Computed values

[r²SCAN+rVV10] amorphous Al55Ge40Si5 oxide (remark: a learned potential made the glass): density = 3.79 g/cm³
[r²SCAN with HSE06's shift] a-(ZrO2)0.837(Al2O3)0.163 (remark: a learned potential made the glass): calculated Tauc gap = 5.205 eV, refractive index at 633 nm = 2.079
[hybrid DFT (HSE06)] a-Si40N40O20, O-site As (remark: this method missed its lab check in oxides; a learned potential made the glass): standard deviation over sites of the vertical level above valence band (charge +1 to 0) = 0.59 eV, standard deviation over sites of the vertical level above valence band (charge 0 to +1) = 0.39 eV, standard deviation over sites of the vertical level above valence band (charge 0 to -1) = 0.57 eV, standard deviation over sites of the vertical level above valence band (charge -1 to 0) = 0.65 eV
[r²SCAN+rVV10] a-(SiO2)0.65(Al2O3)0.187(B2O3)0.062(BaO)0.1 (remark: a learned potential made the glass): harmonic heat capacity (100 K) = 0.250 J/(g K), harmonic heat capacity (150 K) = 0.382 J/(g K), harmonic heat capacity (200 K) = 0.494 J/(g K), harmonic heat capacity (250 K) = 0.588 J/(g K), harmonic heat capacity (300 K) = 0.666 J/(g K), harmonic heat capacity (400 K) = 0.784 J/(g K)